DFT results

compound; symmetry; case; theory; conduction band minimum below the vacuum level [eV]; expt.
GaIn₃N₄ (112̄0) surface; R3m; d_slab = 3.4 Å; r2SCAN; 4.1; -
Al₃AsGaP₃ (112̄0) surface; R3m; d_slab = 7.8 Å; PBEsol; 4.4; -
MgZn2O3; Immm; (001) surface, 13.5 Å film; PBE; 4.6; -
alpha-NaFeO2-type potassium bismuth disulfide (112̄0) surface; -; d_slab = 8.2 Å; LAK; 2.2; -
Al₂AsP (112̄0) surface; R3m; d_slab = 6.0 Å; PBE+D3; 4.9; -
Ga3As2Sb; Imm2; (010) surface, 12.5 Å film; PBE; 4.0; -
MgPbO2; P4/nmm; (100) surface, 8.0 Å film; PBEsol+D3(BJ); 4.0; -
Ge₂N₄Si (010) surface; P2₁/m; d_slab = 4.5 Å; PBEsol; 5.4; -
HgSTeZn (112̄0) surface; P3m1; d_slab = 8.6 Å; HSE06+D3(BJ); 4.1; -
aluminium nitride; -; (001) slab, roughly 8 Å in thickness, outermost Al sites occupied by Sc; rSCAN; 1.8; -
titanium monosulphide (112̄0) surface; P6̄m2; d_slab = 6.5 Å; PBE; 3.8; -
zircon-type thorium orthogermanate (100) surface; -; d_slab = 10.9 Å; r2SCAN; 2.9; -
MgTe₃Zn₂ (112̄0) surface; P3m1; d_slab = 8.9 Å; vdW-DF-cx; 3.3; -
Ag₂BaSe₄Sn (010) surface; I222; d_slab = 3.7 Å; AM05; 3.4; -
tetragonal γ-lithium aluminium oxide (001) surface; -; d_slab = 6.3 Å; PBE+D3; 2.6; -
AlGaIn₂N₄ (112̄0) surface; P3m1; d_slab = 5.1 Å; LDA; 5.0; -
WTe2; -; sheet; r²SCAN+rVV10; 3.5; -
PtS₄Sn; P2/m; ultrathin sheet, 3-layer-thick film; r²SCAN+rVV10; 5.0; -
rock-salt lithium chloride (001) surface; -; d_slab = 7.7 Å; HSE06@PBE; 1.0; -
MgO₂Zn (112̄0) surface; R3m; d_slab = 9.8 Å; HSEsol; 3.4; -
Cd3Se2S; Cmc21; (010) surface, 11.0 Å film; revTPSS; 4.4; -
As₄Sr₃ (010) surface; Fdd2; d_slab = 4.4 Å; PBEsol; 2.4; -
GaInSe₂; Cm; ultrathin sheet, 1L; LDA; 4.3; -
AsIn₂P (112̄0) surface; P3m1; d_slab = 8.4 Å; LDA; 4.1; -
Cs₂F₆FeNa (110) surface; Fm3̄m; d_slab = 12.3 Å; PBEsol; 4.8; -
CGe₂Si₃ (100) surface; I4̄m2; 5.5 Å thick hydrogen-passivated film; PBE; 3.5; -
ferroelectric lithium metaniobate (112̄0) surface; R3c; d_slab = 10.3 Å; PBEsol; 3.9; LiNbO3 (R3c): electron affinity = 1.5 eV
AgSe₂Y (112̄0) surface; P3m1; d_slab = 4.1 Å; LDA; 3.9; -
Bi₄S₃Te₃; C2/m; ultrathin sheet, 2-layer-thick film; HSE06; 4.9; -
Hg₂MgSTe₂ (100) surface; Imm2; d_slab = 6.7 Å; HSE06; 4.1; -
Al₄GaSb₅ (100) surface; Imm2; d_slab = 8.7 Å; vdW-DF2; 3.9; -
Cd₅S₄Se (112̄0) surface; R3m; d_slab = 8.3 Å; r2SCAN; 4.1; -